DFT results

- the gas-phase dissociative ionization e⁻ + CF3NF2 → NF2CF2⁺ + F + 2 e⁻, parent molecule: pentafluoromethylamine: PBE0-D3(BJ)//ωB97X-D3(BJ) thermodynamic threshold energy at 0 K 13.83 eV
- HBr/H/Si$_{0.5}$Ge$_{0.5}$(100)-(2×1) with 1 ML H, i.e. one H per surface dimer atom, associative (non-dissociative) adsorption at 0.82 nm⁻²: rev-vdW-DF2//r²SCAN+rVV10 (remark: not checked against measurements; one random arrangement of the alloy) adsorption energy, defined as E(adsorbate/surface) − E(surface) − E(free adsorbate) -0.19 eV